crystal  space group  case  functional  remark  result
Au1 Cu1 Zn2(100)  Pmmn  4.4-Å-thick slab  HSE06  -  work function φ 4.5 eV
Co1 Mn5(10-10)  P-62m  3.7-Å-thick slab  PBEsol  doubtful  average nearest-neighbor distance 2.287 Å; film thickness t from the outermost nuclear positions 2.272 Å; closest atom–atom distance 2.259 Å
Co1 Hf8 Rh1 Ru2  I4/mmm  -  MACE-MPA-0 (machine-learned potential)  -  VRH shear modulus G 55.38 GPa; VRH-averaged elastic modulus E 148.1 GPa; maximum zone-centre phonon frequency ω_max of the modelled cell 170.3 cm^-1; mixing energy relative to Hf4RuRh and Hf4RuCo in the P4/mmm structure 5.727 meV/atom; VRH Poisson's ratio 0.337; polycrystalline longitudinal sound velocity 4.102 km s⁻¹
Pd8Si2S  C2/m  -  HSE06  -  calculated Eg 0.0 eV
O9 Sc4 Y2  Cm  O-site S (S_{O}) (site 7 of 9), dopant: S, 11.1%  HSE12s  -  calculated largest eigenvalue gap in the neighborhood of the Fermi level 3.270 eV; calculated energy gap between occupied and unoccupied states 3.270 eV
Co1 Rh1(100)  I41/amd  5.4-Å-thick slab  LDA  -  average DOS within approximately ±0.2 eV of the Fermi level 2.162 states/eV per atom; spin polarization around the Fermi energy -26.49 %; largest atomic spin magnetic moment 1.778 μB
Co2 Ir1 Pt1(11-20)  R-3m  4.0-Å-thick slab  HSE06  -  average DOS within approximately ±0.2 eV of the Fermi level 0.228 states/eV per atom; largest atomic spin magnetic moment 2.451 μB
IrNi2  I4/mmm  -  optB86b-vdW  doubtful: it includes the strain energy of another functional's geometry  heat of formation 0.1 eV atom⁻¹
TaNb8  I4/mmm  neutral N interstitial, 27-atom cell, Ta-rich  r²SCAN  -  E_form -2.8 eV
Au1 Hf2 Ni2(100)  P4/mbm  6.9-Å-thick slab  LDA  -  average DOS within approximately ±0.2 eV of the Fermi level 0.663 states/eV per atom
CaCo2P2  P3221  Rh substituting for Co (site 2 of 2), 1 in 12  AM05  doubtful: it includes the strain energy of another functional's geometry  substitution energy -0.2 eV
Co3 Ru1 Si8  Fmmm  -  r²SCAN  -  unit cell dimension a 7.600 Å; b 7.634 Å; lattice constant c 10.85 Å
YScO3 (yttrium scandate)  R-3  -  r²SCAN  -  unit cell dimension a 5.542 Å; lattice constant c 14.71 Å
Sc3Ru2Pt  -  (101) film, about 12 Å thick ({310} on the underlying cubic axes), with Rh for the outermost Ru  HSE06  -  work function φ 3.2 eV
Fe1 Sc1 Si2 Zr1  C2/m  -  r²SCAN  -  atomic volume 16 Å3/atom
Mg1 Mn1 Si1  P4/nmm  neutral Mg-site vacancy (V_{Mg}), simulation box of 24 atoms  PBEsol  -  average DOS within approximately ±0.4 eV of the Fermi level 0.576 states/eV per atom; spin polarization around the Fermi energy -18.37 %; net spin magnetisation per cell 13.8 μB; largest atomic spin magnetic moment 1.867 μB